{"compound": "orthorhombic MgSnO2", "space_group": "No. 25", "system": "Sb substitutional on Sn (Sb_Sn) (site 1 of 2), on 1 of 6 sublattice sites", "method": "r2SCAN+rVV10", "lattice constant a [Å]": 3.714, "lattice constant b [Å]": 11.42, "lattice constant c [Å]": 4.564, "mean distance from the doped site to its 4 nearest neighbours [Å]": 2.099, "change in volume per atom [%]": -3.231}
{"compound": "(10-10) hexagonal Ca2HfIr3 surface", "space_group": "No. 194", "system": "film 4.9 angstroms in thickness", "method": "HSE06", "work function [eV]": 2.77}
{"compound": "tetragonal TiCo2Al2", "space_group": "No. 107", "method": "PET-OMat-S (machine-learned potential)", "formation energy [eV per atom]": -0.51}
{"compound": "tetragonal B3N2As", "space_group": "No. 119", "method": "PBEsol", "theoretical band gap [eV]": 0.57}